Formula	Space group	Functional	Result
TlLa5Te4	I4/m	r2SCAN+rVV10	ρλ figure of merit along the worst transport axis 33.9 ×10⁻¹⁶ Ω m²
Fe5NbTi2B2	P4/mbm, tetragonal	DFT-r2SCAN	ρλ figure of merit along the worst transport axis 34.8 ×10⁻¹⁶ Ω m²
Zn3Au2Ca3	Cmcm, orthorhombic	DFT-r2SCAN	ρλ figure of merit along the worst transport axis 40.2 ×10⁻¹⁶ Ω m²
AlCu3Ni6	P21/m, monoclinic	DFT-r2SCAN	ρλ figure of merit along the worst transport axis 13.6 ×10⁻¹⁶ Ω m²; transport spin polarisation 63 %
NiBiSe	Pmn21, orthorhombic	DFT-r2SCAN	ρλ figure of merit along the worst transport axis 24.3 ×10⁻¹⁶ Ω m²; transport spin polarisation 6 %
Ni8V2Ge	C2/m, monoclinic	DFT-r2SCAN	ρλ figure of merit along the worst transport axis 20.2 ×10⁻¹⁶ Ω m²
Pt4Ni7	P-1, triclinic	DFT-r2SCAN	ρλ figure of merit along the worst transport axis 10.7 ×10⁻¹⁶ Ω m²; transport spin polarisation 52 %
CoGdSi3	I4mm, tetragonal	DFT-r2SCAN	ρλ figure of merit along the worst transport axis 32.2 ×10⁻¹⁶ Ω m²
Sn2AuNiBa	P4/nmm, tetragonal	DFT-r2SCAN	ρλ figure of merit along the worst transport axis 18.9 ×10⁻¹⁶ Ω m²
Re2MnAc3N8	P-3m1, trigonal	DFT-r2SCAN	ρλ figure of merit along the worst transport axis 72.3 ×10⁻¹⁶ Ω m²; transport spin polarisation -100 %
Al3MgLa5	P63/mcm, hexagonal	DFT-r2SCAN	ρλ figure of merit along the worst transport axis 29.0 ×10⁻¹⁶ Ω m²
Mg2Rh5Si2As	P4/mbm	DFT-r2SCAN	ρλ figure of merit along the worst transport axis 55.8 ×10⁻¹⁶ Ω m²
GaPt4La2Si3	P-4m2, tetragonal	DFT-r2SCAN	ρλ figure of merit along the worst transport axis 71.0 ×10⁻¹⁶ Ω m²
Hf3ZrZn4	P4/mmm	DFT-r2SCAN	ρλ figure of merit along the worst transport axis 48.3 ×10⁻¹⁶ Ω m²
Bi4AgPt3Ba2	P-4m2, tetragonal	r2SCAN+rVV10	ρλ figure of merit along the worst transport axis 41.5 ×10⁻¹⁶ Ω m²
Al3Au2PtZrHf2	Amm2, orthorhombic	DFT-r2SCAN	ρλ figure of merit along the worst transport axis 44.2 ×10⁻¹⁶ Ω m²
Pd3NiAg3O8	C2/m, monoclinic	r2SCAN+U	ρλ figure of merit along the worst transport axis 78.9 ×10⁻¹⁶ Ω m²; transport spin polarisation -11 %
Ge5AsTe4	I4/mmm	r2SCAN+rVV10	ρλ figure of merit along the worst transport axis 62.2 ×10⁻¹⁶ Ω m²
ScYTe2	P-3m1, trigonal	r2SCAN+rVV10	ρλ figure of merit along the worst transport axis 25.0 ×10⁻¹⁶ Ω m²
Sn4Zr3Sc2	P21/c, monoclinic	DFT-r2SCAN	ρλ figure of merit along the worst transport axis 39.8 ×10⁻¹⁶ Ω m²
Cu5Pd4Ti	P-1, triclinic	DFT-r2SCAN	ρλ figure of merit along the worst transport axis 24.8 ×10⁻¹⁶ Ω m²
ZnAgSb	C2/m, monoclinic	DFT-r2SCAN	ρλ figure of merit along the worst transport axis 126 ×10⁻¹⁶ Ω m²
CaFe2Ge3	Cmcm	DFT-r2SCAN	ρλ figure of merit along the worst transport axis 112 ×10⁻¹⁶ Ω m²
ordered Hf0.5Ti0.5Bi2	I422, tetragonal	r2SCAN+rVV10	ρλ figure of merit along the worst transport axis 49.8 ×10⁻¹⁶ Ω m²